{"formula": "WTi4", "sg": "C2/m", "xc": "LDA", "remark": "doubtful: it includes the strain energy of another functional's geometry", "energy of formation [eV per atom]": 0.02}
{"formula": "LuIBr", "sg": "P2_1/m", "xc": "vdW-DF-C09", "energy of formation [eV per atom]": -1.68}
{"formula": "BaMoV2O8", "sg": "P-3m1", "xc": "MS2", "remark": "doubtful: it includes the strain energy of another functional's geometry", "energy of formation [eV per atom]": -2.41}
{"formula": "K4Au4SnGe", "sg": "C2", "xc": "PET-MAD-S 1.6 (machine-learned potential)", "energy of formation [eV per atom]": -0.31}
{"formula": "VFe2Ni5", "sg": "I4/mmm", "xc": "rev-vdW-DF2", "remark": "doubtful: it includes the strain energy of another functional's geometry", "energy of formation [eV per atom]": -0.09}
{"formula": "ScAuTe2", "sg": "R-3m", "xc": "RPA@r2SCAN", "energy of formation [eV per atom]": -0.64}
{"formula": "MoMnIr6", "sg": "P-6m2", "xc": "PBEsol", "remark": "not the ground state", "energy of formation [eV per atom]": -0.24}
{"formula": "FePt3Ni2", "sg": "P1", "case": "P1-ordered", "xc": "LDA", "remark": "doubtful: it includes the strain energy of another functional's geometry", "energy of formation [eV per atom]": -0.05}
{"formula": "FeRh2Al3", "sg": "P4/mmm", "xc": "HSE06", "energy of formation [eV per atom]": -0.89}
{"formula": "ZnPb4Te2Se3", "sg": "Cm", "xc": "PET-OMat-S (machine-learned potential)", "energy of formation [eV per atom]": -0.44}
{"formula": "NbPt4S6Se4", "sg": "P3m1", "xc": "LDA", "remark": "doubtful: it includes the strain energy of another functional's geometry", "energy of formation [eV per atom]": -0.62}
{"formula": "Pt4NiAl2Ru3", "sg": "Amm2", "xc": "HSE06", "remark": "doubtful: it includes the strain energy of another functional's geometry", "energy of formation [eV per atom]": -0.39}
{"formula": "K3AlF6 (potassium hexafluoroaluminate)", "sg": "I4/m", "xc": "PBEsol+D3(BJ)", "energy of formation [eV per atom]": -3.22, "lab value": "K3AlF6 (tetragonal, I41/a): formation enthalpy -3326.3 kJ/mol (298 K)"}
{"formula": "Al8PAs5Sb2", "sg": "R3m", "xc": "r²SCAN", "energy of formation [eV per atom]": -0.51}
{"formula": "SnC", "sg": "P-6m2", "xc": "PET-MAD-S 1.6 (machine-learned potential)", "energy of formation [eV per atom]": 1.62}
{"formula": "Au3VSSe3", "sg": "R3m", "xc": "BLYP", "remark": "doubtful: it includes the strain energy of another functional's geometry", "energy of formation [eV per atom]": -0.28}
{"formula": "CuNCO", "sg": "Cmcm", "xc": "MS0", "remark": "doubtful: it includes the strain energy of another functional's geometry", "energy of formation [eV per atom]": 0.47}
{"formula": "LaCdPSe", "sg": "R-3m", "xc": "PBEsol", "energy of formation [eV per atom]": -1.04}
{"formula": "PdNiSi", "sg": "P4/nmm", "xc": "PBEsol", "energy of formation [eV per atom]": -0.73}
{"formula": "Ti4Ir3", "sg": "R-3", "xc": "PET-OMat-S (machine-learned potential)", "energy of formation [eV per atom]": -0.79}
{"formula": "CaSn2Cd3O6", "sg": "P4mm", "xc": "rev-vdW-DF2", "energy of formation [eV per atom]": -1.34}
{"formula": "WC (tungsten carbide)", "sg": "P4/nmm", "xc": "HSE06", "remark": "doubtful: it includes the strain energy of another functional's geometry", "energy of formation [eV per atom]": 0.31, "lab value": "WC (simple hexagonal, P-6m2): formation enthalpy -37.5 kJ/mol (298 K)"}
{"formula": "PbLa2Nb2O9", "sg": "I4/mmm", "xc": "rMS-RPBEl", "remark": "doubtful: it includes the strain energy of another functional's geometry", "energy of formation [eV per atom]": -2.62}
{"formula": "CrMn2Pd", "sg": "Fm-3m", "xc": "MS-B86bl", "energy of formation [eV per atom]": 0.22}
{"formula": "Ag5FBr4", "sg": "I4/mmm", "xc": "r²SCAN", "energy of formation [eV per atom]": -0.61}
{"formula": "Ca2Ir4GaSi3", "sg": "P-4m2", "xc": "r²SCAN", "energy of formation [eV per atom]": -0.92}
{"formula": "La2PtBi2", "sg": "P6_3/mmc", "xc": "LAK", "remark": "doubtful: it includes the strain energy of another functional's geometry", "energy of formation [eV per atom]": -1.04}
{"formula": "Hf2Mn3Fe", "sg": "R-3m", "xc": "PBEsol", "energy of formation [eV per atom]": -0.32}
{"formula": "Sn2GeS6", "sg": "P-3m1", "xc": "r2SCAN+rVV10", "energy of formation [eV per atom]": -0.48}
{"formula": "CuZrF6", "sg": "P-1", "xc": "PBEsol", "energy of formation [eV per atom]": -2.87}
{"formula": "IrPt6Ag3", "sg": "P3m1", "xc": "PBEsol", "energy of formation [eV per atom]": 0.05}
{"formula": "SnCo2SeS2", "sg": "C2/m", "xc": "r2SCAN+rVV10", "energy of formation [eV per atom]": -0.40}